γ-palladium chloride, free-standing 2D crystal, 2-layer / rVV10 / cleavage energy E<sub>cl</sub> 0.35 J m-2